Calculated properties

PBEsol run on Cr2Pt6B in Fm-3m, (111) surface, 9.2 Å film finished: electronic DOS in a window of about ±0.2 eV centered on the Fermi energy = 1.030 states/eV per atom, spin polarisation of the electronic states near the Fermi level = 64.89 %, highest spin moment of any atom = 3.375 μB
r2SCAN run on YZrPSe in No. 160, (11-20)-oriented surface, 5.7 Å film finished: electronic DOS in a window of about ±0.2 eV centered on the Fermi energy = 0.543 states/eV per atom
r2SCAN run on Nb3MoRu in No. 63 finished: electronic DOS in a window of about ±0.2 eV centered on the Fermi energy = 0.409 states/eV per atom
OFR2 run on Rh2Pt5 in C2/m, (001) surface, 18.2 Å film finished: electronic DOS in a window of about ±0.2 eV centered on the Fermi energy = 1.879 states/eV per atom
HSE06 run on Rh2Pt3 in I4/mmm, (110) surface, 5.8 Å film finished: electronic DOS in a window of about ±0.2 eV centered on the Fermi energy = 1.002 states/eV per atom
HSE06 run on Ba2SrZn2Ga2 in No. 166, (11-20)-oriented surface, 11.2 Å film finished: electronic DOS in a window of about ±0.2 eV centered on the Fermi energy = 0.653 states/eV per atom
r²SCAN+SOC run on Pt4AuSn in No. 11, (001)-oriented surface, 20.8 Å film finished: electronic DOS in a window of about ±0.2 eV centered on the Fermi energy = 0.625 states/eV per atom
HSE06 run on Sc6GeSe2S3 in No. 12, (010)-oriented surface, 16.8 Å film finished: electronic DOS in a window of about ±0.2 eV centered on the Fermi energy = 0.382 states/eV per atom
LDA run on B4NP2As in Cm finished: electronic DOS in a window of about ±0.2 eV centered on the Fermi energy = 0.058 states/eV per atom
HSE06 run on AuGa, thin film exposing the (10-10) face, about 10 Å thick finished: electronic DOS in a window of about ±0.2 eV centered on the Fermi energy = 0.368 states/eV per atom
PBEsol run on CaAu2In2, thin film exposing the (100) face, about 9 Å thick (on the ordered crystal's own axes), with Sn for the outermost In finished: electronic DOS in a window of about ±0.2 eV centered on the Fermi energy = 0.584 states/eV per atom
HSE12s run on RhCoZnAl in No. 216, (110)-oriented surface, 4.1 Å film finished: electronic DOS in a window of about ±0.2 eV centered on the Fermi energy = 0.408 states/eV per atom, spin polarisation of the electronic states near the Fermi level = 7.49 %, highest spin moment of any atom = 1.982 μB
r2SCAN run on W2RuIr4Cu in No. 156 finished: electronic DOS in a window of about ±0.2 eV centered on the Fermi energy = 0.708 states/eV per atom
r2SCAN run on AuAg2 in No. 71, (100)-oriented surface, 8.5 Å film (remark: doubtful) finished: electronic DOS in a window of about ±0.2 eV centered on the Fermi energy = 0.269 states/eV per atom
HSE06 run on Pd5Sn in C2/m, (100) surface, 8.3 Å film finished: electronic DOS in a window of about ±0.2 eV centered on the Fermi energy = 0.476 states/eV per atom
PBEsol run on PtNi2Cu3 in No. 156 finished: electronic DOS in a window of about ±0.2 eV centered on the Fermi energy = 0.927 states/eV per atom, spin polarisation of the electronic states near the Fermi level = -36.78 %, modulus of rigidity (Hill average) = 85.12 GPa, modulus of elasticity (Hill average) = 224.4 GPa, second-order elastic constant C11 = 361.2 GPa, second-order elastic constant C12 = 147.1 GPa